Simulation summary

At the r2SCAN level, a Cr dopant on a Ni site in spinel nickel germanate (1-in-8 replacement) shows a substitution energy of -0.99 eV.

According to HSE06, Ge substituting for As (site 4 of 4) in Ga3Al2PAs4 [P1] (1 in 12) (remark: doubtful: it includes the strain energy of another functional's geometry) has a substitution energy of 1.89 eV.

According to r²SCAN+SOC, a C dopant on a N site (next to 3 Hf and 3 Nb) in Hf1 N2 Nb1 [P$\bar{6}$m2] (1-in-24 replacement) (remark: doubtful: it includes the strain energy of another functional's geometry) has a substitution energy of 1.33 eV.

According to PET-OMat-S (machine-learned potential), an Au dopant on a Cu site in Ag1 Cu1 F6 [R$\bar{3}$] (1-in-4 replacement) has a substitution energy of 0.72 eV.

According to SG4, an Au dopant on a Pd site in Ba1 Ge2 Pd1 Rh1 [I$\bar{4}$m2] (1-in-5 replacement) (remark: doubtful: it includes the strain energy of another functional's geometry) has a substitution energy of 0.90 eV.

According to BEEF-vdW, an Au dopant on an Ir site (site 2 of 4) in In1 Ir8 La3 [Cm] (1-in-24 replacement) (remark: doubtful: it includes the strain energy of another functional's geometry) has a substitution energy of -0.14 eV.

At the HSE06 level, Cd substituting for Mg (14-fold site) in Ca2Mg3Y [P4/mmm] (1 in 12) shows a substitution energy of -0.56 eV.

According to r²SCAN+D3(BJ)-ATM, Se substituting for As (site 4 of 4) in In7GaAs4Sb4 [Pm] (1 in 8) (remark: doubtful) has a substitution energy of -0.25 eV.

At the r2SCAN level, a Hg dopant on an In site in B1 In1 Ir3 [R$\bar{3}$m] (1-in-7 replacement) shows a substitution energy of 1.48 eV.

At the r2SCAN level, a Cd dopant on an Ag site (4-fold site) in Ag6 Ge1 O8 S1 [I4$_{1}$/amd] (1-in-12 replacement) shows a substitution energy of -1.13 eV.

At the optPBE-vdW level, a Sn dopant on a Pb site in Bi1 F1 O2 Pb1 [P2$_{1}$/m] (1-in-6 replacement) (remark: doubtful: it includes the strain energy of another functional's geometry) shows a substitution energy of -0.22 eV.

According to PET-OMat-S (machine-learned potential), a Nb dopant on a Hf site in half-Heusler HfIrSb (1-in-16 replacement) has a substitution energy of 1.32 eV.